DFT results

the aqueous cleavage of the Al-As bond of AlCl2(H2O)-AsH2 (a cluster model of AlAs) by HBr (3 further explicit waters, etchant at 1 mol/L, its parts already together, an alternative to the lowest path found, a path on which the metal first binds the new group) was studied in LC-ωPBE-D3(BJ)/SMD//B3LYP-D4 (remark: this method missed its lab check; the metal has fewer neighbors than in many solids, so may react far more easily than its film; the metal may hold too few waters; ωB97M-V's barriers on metals are below measured ones), where its Gibbs energy of activation at 25 °C taken as the largest increase from the reactants or any preceding minimum equals 46.5 kJ/mol.
Si on C's site near the interface of nitrided SiO2 on the polar faces of 4H-SiC (0.7 Å into the 4H-SiC from interface 1, the Si face, (0001), of 4H-SiC against nitrided SiO2, at a site bonded to 4 Si) was studied in r2SCAN (remark: one site in one model; shallow levels aren't counted; includes a wider rearrangement of the stack), where its favored charge state with the Fermi energy at the 4H-SiC VBM equals 1 e and its q at EF = E_CBM (4H-SiC) equals 0.00 e.
O on S's site next to interstitial H in 2H-MoS2 (P63/mmc) (2H polytype, at the measured lattice, charge 0, Cs symmetry, local vibrational mode: the highest of 4, mainly a stretch of O-H) was studied in r2SCAN, where its harmonic vibrational frequency equals 3546 1/cm, its harmonic LVM frequency ω after D-for-H substitution at the defect equals 2582 1/cm and its harmonic vibrational frequency with ¹⁸O substituted for ¹⁶O at the defect O atom equals 3534 1/cm.
Within DD-PBE0 on HSE06 geometries, Hf on Al's site next to La on Al's site in alpha-Al2O3 (R-3c) (charge 0, spin 1/2, about C3 symmetry, nucleus: La with 9 O at 2.16 to 2.98 Å, part of the defect, 3.0 Å from the atom with the most spin) is found to have a Voronoi atomic spin population ρ of 0.131 electrons.
a single Ag adatom on bare ZrN(100) was studied in RPBE (remark: the same calculation in r2SCAN+rVV10 missed its lab check on metal adatoms; the program warned about an electronic state), where its adatom adsorption energy E_ads (gas-phase atom as zero, negative if bound) equals -1.495 eV.
A Ga atom (bonded to 4 O at 1.81 to 1.83 Å) in amorphous ternary oxide containing indium and gallium in a mole ratio of 2 to 1 (undefected host, quenched structure no. 3) was studied in r2SCAN (remark: such values missed their lab check; a learned potential made the glass), where its C_Q(⁷¹Ga) equals 17.8 MHz and its η (EFG) equals 0.72.
Within transition-state theory with Eckart tunneling on ωB97M-V//ωB97X-D3(BJ), the gas-phase protolysis SiCl(CH3)3 + PH3 → CH3SiCl(CH3)PH2 + CH4 (remark: this method missed its lab check on rates) is found to have a common logarithm of the high-pressure limiting rate coefficient in cm³ molecule⁻¹ s⁻¹ at 100 °C of -52.5, a common logarithm of the high-pressure limiting rate coefficient in cm³ molecule⁻¹ s⁻¹ at 200 °C of -44.4, a common logarithm of the high-pressure limiting rate coefficient in cm³ molecule⁻¹ s⁻¹ at 300 °C of -39.0 and a common logarithm of the high-pressure limiting rate coefficient in cm³ molecule⁻¹ s⁻¹ at 400 °C of -35.2.
an α-In2Se3-type monolayer of GaInSSe2 (Se-Ga-S-In-Se from the bottom) (relaxed from a polar start, fourfold metal below and sixfold above) was studied in LDA (remark: not checked against measurements), where its a equals 3.834 Å, its thickness between the outermost atomic planes equals 6.24 Å, its height of the middle anion above the metals' mean equals 0.300 Å, its out-of-plane 2D polarization (positive upward) equals -12.84 pC/m and its ΔV (vacuum above minus vacuum below) equals -1.450 V.
Within harmonic transition-state theory on optB88-vdW//rev-vdW-DF2, the reaction Ru(Me-amd)* → Ru* + Me-amd* on Ru(10-15) precovered with 13.3 O per nm² (1.35 nm² cell, Me-amd: N,N'-dimethylacetamidinate) (remark: the same calculation in rev-vdW-DF2 missed its lab check on clean surfaces' barriers; the layer rearranges into a higher form than its reference, and a lower one may exist; the search may have missed a lower arrangement of the layer; no saddle, and the path may rise further; may be too fast, as any rise to the separated fragments isn't counted) is found to have a log10 of the site-normalized backward rate constant in s⁻¹ at unit coverages, 300 °C of 12.3.
Within PBEsol, the band of the rock of NH2 bonded to Si (2 modes per cell) at the reacting site after the step N-H* + Si(nPr)(OMe)3 → N-Si(nPr)(OMe)2* + MeOH on β-Si3N4(0001) with 6.0 NH2/nm² and 6.0 NH/nm² (lateral cell size 1.5 nm²) (remark: such values missed their lab check in r2SCAN+rVV10; the product may have lower forms) is found to have a harmonic freq. (intensity-weighted avg.) of 894 1/cm.
Within PBEsol, magnesium and zirconium co-doped zinc blende AlN, 25 at.% Mg and 25 at.% Zr on the cation sublattice (fully relaxed, single Al24Mg12Zr12N48 SQS) (remark: not checked against measurements) is found to have an energy relative to the wurtzite phase of 38.8 meV per formula unit.
The reaction H2(g) + C2H5* → H* + C2H6(g) (exchange with a surface group; the molecule's H atom bonds to the surface group's C atom, and the rest of the molecule stays on the surface) at a surface Al atom on otherwise clean AlN(10-10) surface (neighbouring N site occupied by H, cell area 1.23 nm²) was studied in transition-state theory on rev-vdW-DF2//r²SCAN+rVV10 (remark: not checked against measurements), where its log10 of the reaction rate per free site in s⁻¹ from the gas at 1 Torr and 1100 °C equals 1.1, its log10 of the reaction rate per free site in s⁻¹ from the gas at 1 Torr and 1350 °C equals 1.5 and its log10 of the reaction rate per free site in s⁻¹ from the gas at 1 Torr and 1600 °C equals 1.8.